PBEsol run on La2Mo2C3 [C2/m] finished: volume per atom = 16.0 Å³/atom
PET-OMat-S (machine-learned potential) run on HfTi3CrC5 [R3m], -0.75% biaxial strain in the (0001) plane finished: volume per atom = 10.2 Å³/atom